| Crystal | Symmetry | Case | Method | Remark | Result |
|---|---|---|---|---|---|
| pristine Ag(111) | - | Cl atom (in Cl4Mo; bonded to Mo, and to 2 Ag of the surface) of the adsorbed product of the step MoCl5 → MoCl4* + Cl*, 0.87 nm⁻² coverage | r²SCAN on r²SCAN+rVV10 geometries | may be in another magnetic state; the product may have lower forms | ground-state partial charge on Cl from Bader analysis -0.57 e; net Bader charge of the core-ionized chlorine atom, core-hole charge included -0.02 e; ΔN_Bader of the adsorbate (core-hole state minus ground state, overestimates charge transfer) 0.68 |
| (Si, C)-codoped Al₀.₆₇Sc₀.₃₃N in the layered hexagonal structure (buckling fixed at zero, 2.08% cation and 2.08% anion substitution, respectively) | - | zero pressure, one Al₃₁Sc₁₆SiCN₄₇ SQS | r2SCAN | not checked against measurements | a-axis lattice parameter 3.427 angstrom; c lattice parameter 4.309 angstrom |
| cubic cobalt monosilicide (CoSi) | P2₁3 | antisite disorder, long-range order parameter S = 0.90 (S = 1 fully ordered, S = 0 fully random), ferromagnetic starting moments | LDA on PBEsol geometries | - | mean absolute local magnetic moment 0.04 μ_B; maximum absolute atomic magnetic moment 1.40 μ_B |
| α-cristobalite SiO2(101) with 4.9 single silanols per nm² | - | band of the Si-O stretch of OH bonded to Si (mixed with the motion of the slab's own bonds; bend of OH bonded to Hf and Si; 6 modes per cell) at the reacting site after the step O-H* + Hf(OiPr)4 → O-Hf(OiPr)3* + iPrOH, 1.6 nm² cell | r²SCAN+rVV10 | such values missed their lab check in r2SCAN+rVV10; the product may have lower forms | intensity-weighted centroid of the harmonic frequencies 966 cm⁻¹; harmonic vibrational frequency upon H-to-D isotopic substitution 931 cm⁻¹ |
| reaction Ti(CH₃)Cl₃* → TiCl₃* + CH₃* on Al-terminated Al₃Ti(110) precovered with 7.1 CH₃ per nm² | - | cell cross-section 1.4 nm^2 | rev-vdW-DF2 | the layer has a lower arrangement that the search missed; the saddle has no imaginary mode on a rigid slab; the program warned about an electronic state; the search may have missed a lower arrangement of the layer; the layer is metastable; a lower path may have been missed | Ti-C bond length in the transition state (breaking bond) 3.34 angstrom; change in forward activation energy on including zero-point energy 0.00 eV |
| hexagonal La2O3 | P-3m1 | C on O's site, net spin 0 μB at charge +4 and 1 μB at charge +3, in a metastable form at charge +3 | HISS | it has rearranged away from the named sites; one charge is never the lowest (negative U); from an extrapolated curve; such barriers missed their lab check, and real ones can be far lower | ΔEb for electron capture, q = +4 (classical, from potential energy curves along the configuration coordinate) 0.14 eV |
| clean monoclinic ZrO₂(1̄11) | - | reaction AlMe2(OiPr) → AlMe(OiPr)* + Me* (dissociative adsorption), slab area 1.33 nm² per cell | r²SCAN+rVV10 | charges from the smooth valence density | Bader partial charge q of the Zr reaction center in the transition state 2.64 e; Bader partial charge q of the O reaction center in the transition state -1.42 e; Bader partial charge q of the Al reaction center in the transition state 2.41 e; Bader partial charge q of the C reaction center in the transition state -0.62 e |
| reaction SiHF₃* → SiF₃* + H* on Si-terminated ZrSi₂(021) (axes c < a < b) | - | - | rev-vdW-DF2 | this method missed its lab check | reaction barrier measured from the adsorbed reactant 0.20 eV; ETS relative to the gas-phase reactant -0.01 eV |
| amorphous gallium-zinc oxide (1:2 Ga:Zn) | - | O atom (bonded to 1 Ga and 3 Zn; 3.64 Å from the defect) at an O vacancy (charge 0; the missing O was bonded to 1 Ga and 3 Zn; nearest metals Zn at 1.4 Å, Zn at 1.8 Å, Zn at 1.8 Å, Ga at 3.2 Å and Zn at 3.2 Å) | HSE06 on r²SCAN geometries | such values missed their lab check; a learned potential made the glass; includes a lasting rearrangement of the glass; the sign means little, as η is near 1 | ¹⁷O QCC (C_Q) -2.74 MHz |
| gas-phase ion-pair formation e⁻ + WCl4(OiPr)2 → WCl4(OiPr)⁻ + OiPr⁺ (rearranged) + e⁻ | - | - | B2GP-PLYP-D3(BJ)//ωB97X-D3(BJ) | not checked against measurements | thermochemical onset at 0 K 6.30 eV |
| aqueous-phase scission of the Si-C linkage by HF with H₃O⁺ in the Si(OSiH₃)₂(OH)-CH₃ cluster representing a low-κ organosilicate dielectric | - | microsolvated by 3 additional H2O, c(preassociated etchant) = 1 mol/L, associative path | ωB97M-V/SMD//B3LYP-D4 | this method missed its lab check | complexation free energy at 25 °C (reactant complex minus separated reactants) 24.8 kJ/mol; Gibbs activation energy ΔG‡ of TS1 measured from the separate reactants (3 H transfers with formation of the Si-F bond, 25 °C) 71.2 kJ/mol; ΔG(INT) vs. separated reactants (adduct, 25 °C) 36.9 kJ/mol; TS2 free energy relative to the reactants at infinite separation (Si-C breaking, transfer of 2 H, T = 25 °C) 164.6 kJ/mol; ΔG of the product complex vs. separated reactants (25 °C) -85.6 kJ/mol |
| theta-Al2O3 | C2/m | F on O's site, on the O site with 3 Al neighbours at a mean 1.79 Å, net spin 1 μB at charge 0 and 0 μB at charge -1, in a metastable form at charge -1 | HISS | one charge is never the lowest (negative U); such values missed their lab check | emission FWHM at 0 K for hole capture in charge state -1 0.75 eV |